Ti3Tl (space group I4/mmm); r2SCAN; site magnetic moment (max.): 0.81 μB; μ_0M_s: 0.00 T; magnitude of the spin polarization at the Fermi level: 0.00 %
Sr5Mn5O13 (space group P4/m); r2SCAN; site magnetic moment (max.): 3.09 μB; μ_0M_s: 0.00 T; energetic preference for ferromagnetism over the lowest-lying alternative ordering: -36 meV per magnetic atom
niobium chromium nitride Nb3Cr3N (space group Fd-3m); r2SCAN; site magnetic moment (max.): 1.08 μB; μ_0M_s: 0.08 T; magnitude of the spin polarization at the Fermi level: 42 %
Fe6Co intermetallic (space group R-3m); r2SCAN; site magnetic moment (max.): 2.88 μB; μ_0M_s: 2.53 T; magnitude of the spin polarization at the Fermi level: 60 %; energetic preference for ferromagnetism over the lowest-lying alternative ordering: 160 meV per magnetic atom
yttrium iron germanide YFe2Ge2 (space group I4/mmm); r2SCAN; site magnetic moment (max.): 2.77 μB; μ_0M_s: 0.74 T; magnitude of the spin polarization at the Fermi level: 4 %; energetic preference for ferromagnetism over the lowest-lying alternative ordering: 33 meV per magnetic atom
V8Ga (space group I4/mmm); r2SCAN; site magnetic moment (max.): 0.80 μB; μ_0M_s: 0.00 T; magnitude of the spin polarization at the Fermi level: 0.00 %; energetic preference for ferromagnetism over the lowest-lying alternative ordering: -11 meV per magnetic atom
yttrium manganese boride YMn2B6 (space group Immm); r2SCAN; site magnetic moment (max.): 1.96 μB; μ_0M_s: 0.00 T; magnitude of the spin polarization at the Fermi level: 0.00 %; energetic preference for ferromagnetism over the lowest-lying alternative ordering: -134 meV per magnetic atom
strontium nickel hydride Sr3Ni2H9 (space group P-3m1); r2SCAN; site magnetic moment (max.): 0.62 μB; μ_0M_s: 0.00 T; magnitude of the spin polarization at the Fermi level: 0.00 %; energetic preference for ferromagnetism over the lowest-lying alternative ordering: -24 meV per magnetic atom
HfCo intermetallic (space group Pm-3m); r2SCAN (remark: the magnetic order is undecided); site magnetic moment (max.): 1.36 μB; μ_0M_s: 0.00 T; magnitude of the spin polarization at the Fermi level: 0.00 %
calcium vanadium oxide Ca3V10O25 (space group P1); r²SCAN+U (remark: the magnetic order is undecided); site magnetic moment (max.): 0.69 μB; μ_0M_s: 0.15 T; energetic preference for ferromagnetism over the lowest-lying alternative ordering: 0.0 meV per magnetic atom
Cr2Rh3 intermetallic (space group I4/mmm); r2SCAN; site magnetic moment (max.): 2.74 μB; μ_0M_s: 0.00 T; magnitude of the spin polarization at the Fermi level: 0.00 %; energetic preference for ferromagnetism over the lowest-lying alternative ordering: -235 meV per magnetic atom
strontium vanadium oxide Sr4V4O11 (space group C2/m); HSE06; site magnetic moment (max.): 1.49 μB; μ_0M_s: 0.00 T; energetic preference for ferromagnetism over the lowest-lying alternative ordering: -3 meV per magnetic atom